Simulation summary

## Sc2HfPd [P4/mmm]
vdW-DF-cx results
N(E) within ~0.2 eV of E_F: 1.139 states/eV per atom
Fermi velocity averaged over the Fermi surface: 2.938 10⁵ m/s
isotropic shear modulus μ (Hill approximation): 47.79 GPa
Young's modulus (Voigt–Reuss–Hill average): 123.5 GPa
second-order elastic constant C11: 170.1 GPa
second-order elastic constant C12: 62.46 GPa

## Fe7Ni3 [C2/m], -1% uniaxial strain along [001]
HSE results
N(E) within ~0.2 eV of E_F: 0.382 states/eV per atom
spin polarization near E_F: -44.84 %
maximum site-projected spin moment: 3.110 μB